* bare Cu(111) versus methylated amorphous SiO2 (a model of SiOCH), with 2.8 Si-CH3 and 1.4 OH per nm², initial uptake of RuO4 after the inhibitor (dimethylamino)trimethylsilane (100 Pa; a layer with a one-molecule gap in each cell wherever it stays, which leaves SiOCH with none), precursor at 10 Pa: transition-state theory on r2SCAN+rVV10 (no better than guessing on published processes) (remark: this method missed its lab check on sticking probabilities; first steps on ideal surfaces, not a film's selectivity; one patch of a glass that a learned potential made; the slab may have a lower form; this approach missed its lab check on selectivity; uptake on Cu(111) may be too high; uptake on SiOCH may be too low) log10 of the uptake rate ratio of Cu(111) to SiOCH at 150 °C 13.2, log10 of the uptake rate ratio of Cu(111) to SiOCH at 250 °C 11.5, log10 of the uptake rate ratio of Cu(111) to SiOCH at 350 °C 10.2